Calculated properties

| Formula | Case | Theory | Remark | Harmonic free energy of adsorption at 10 Pa and 200 °C [eV] | Harmonic free energy of adsorption at 10 Pa and 300 °C [eV] | Harmonic free energy of adsorption at 10 Pa and 400 °C [eV] |
|---|---|---|---|---|---|---|
| cyclo[CH2CH2CH2CH2CHCH] adsorbed on Mo(110) | - | rev-vdW-DF2 | this method missed its lab check on binding energies | -0.49 | -0.21 | 0.06 |
| C₂H₆ on Pt(111) | - | rev-vdW-DF2 | this method missed its lab check on binding energies | 0.66 | 0.86 | 1.04 |
| SiHCl₃ on Si-terminated HfSi(210) (b < c < a setting) | - | RPBE//rev-vdW-DF2 | the same calculation in rev-vdW-DF2 missed its lab check on binding energies; some starts fell apart, so it may be short-lived | 0.72 | 0.97 | 1.22 |
| chd adsorbed on Al-terminated RuAl(100) | chd: 1,3-cyclohexadiene | RPBE//rev-vdW-DF2 | the same calculation in rev-vdW-DF2 missed its lab check on binding energies | 0.65 | 0.94 | 1.22 |
| adsorbed MoOBr₃ on Si-terminated Mo₃Si(110) | - | r2SCAN+rVV10//rev-vdW-DF2 | the same calculation in rev-vdW-DF2 missed its lab check on binding energies; some starts fell apart, so it may be short-lived | -2.05 | -1.74 | -1.42 |
| CH₄ on Rh(211) | - | optB88-vdW//rev-vdW-DF2 | the same calculation in rev-vdW-DF2 missed its lab check on binding energies | 0.64 | 0.81 | 0.99 |
| C6H6 adsorbed on Al-terminated Al3Ti(110) | - | r2SCAN+rVV10//rev-vdW-DF2 | the same calculation in rev-vdW-DF2 missed its lab check on binding energies | 0.59 | 0.80 | 1.02 |
| CF₂O on Co(0001) | - | r2SCAN+rVV10//rev-vdW-DF2 | the same calculation in rev-vdW-DF2 missed its lab check on binding energies | 0.64 | 0.89 | 1.15 |